Computed values

[rev-vdW-DF2] CrRh4 (space group I4/m), +1% uniaxial strain along [100], other dimensions held: net magnetic moment = 0.32 μB/atom